Calculated properties

[r2SCAN+rVV10] Cu2O(100) with 5.6 bridging OH per nm² (a model of copper's native oxide), carrying the product of O-H* + Ru(dmpd)2 → O-Ru(dmpd)* + Hdmpd, H2 adsorbed, slab cell with a surface area of 1.43 nm² (remark: a bond of the adsorbed molecule is much longer than in the gas; the precursor's own reaction is doubtful; the reference surface relaxed to a lower form): nearest-neighbor distance from the molecule's H to surface Ru = 1.65 Å, maximum H–H bond extension Δr/r0 in the molecule on adsorption = 29 %, adsorbate net charge from Bader analysis = -0.09 e
[r2SCAN+rVV10] bare ruthenium(0001), H2O adsorbed on a full inhibitor layer of trimethylamine (bound by NMe3 → C3H8N* + ½ H2; 3.2 per nm²), slab cell with a surface area of 1.57 nm² (remark: includes a rearrangement of the surface): nearest-neighbor distance from the molecule's H to surface Ru = 2.63 Å, adsorbate net charge from Bader analysis = -0.09 e
[r2SCAN+rVV10] amorphous Ta₂O₅ with 4.7 OH per nm² after the reaction O-H* + Ru(EtCp)(dmpd) → O-Ru(EtCp)* + Hdmpd, H2 adsorbed, slab cell with a surface area of 1.27 nm² (remark: a bond of the adsorbed molecule is much longer than in the gas; one patch of a glass that a learned potential made; the precursor's own reaction is doubtful; the slab has a lower form): nearest-neighbor distance from the molecule's H to surface Ru = 1.68 Å, maximum H–H bond extension Δr/r0 in the molecule on adsorption = 24 %, adsorbate net charge from Bader analysis = -0.09 e
[r2SCAN+rVV10] a-Al₂O₃ with 7.2 OH nm⁻², bearing O-Ru(C₅H₅)* from O-H* + RuCp2 → O-Ru(C₅H₅)* + CpH, H2 adsorbed, slab cell with a surface area of 1.11 nm² (remark: a bond of the adsorbed molecule is much longer than in the gas; one patch of a glass that a learned potential made; the slab has a lower form): nearest-neighbor distance from the molecule's H to surface Ru = 1.68 Å, maximum H–H bond extension Δr/r0 in the molecule on adsorption = 20 %, adsorbate net charge from Bader analysis = -0.05 e
[r2SCAN+rVV10] amorphous SiO2 with 4.1 OH per nm², carrying the product of O-H* + Ru(acac)2(CO)2 → O-Ru(acac)(CO)2* + Hacac, H2 adsorbed, 1.45 nm² cell (remark: one patch of a glass that a learned potential made; the precursor's own reaction is doubtful; the slab has a lower form): nearest-neighbor distance from the molecule's H to surface Ru = 1.75 Å, maximum H–H bond extension Δr/r0 in the molecule on adsorption = 13 %, adsorbate net charge from Bader analysis = 0.05 e
[r2SCAN+rVV10] TiN(111), with a full layer of O in the places of the next N, and H on one O in three, carrying the product of O-H* + Ru(dmbd)(CO)3 → O-Ru(CO)3(dmbd·H)*, H2 adsorbed, slab cell with a surface area of 0.93 nm² (remark: includes a rearrangement of the surface): nearest-neighbor distance from the molecule's H to surface Ru = 1.85 Å, maximum H–H bond extension Δr/r0 in the molecule on adsorption = 8 %, adsorbate net charge from Bader analysis = 0.06 e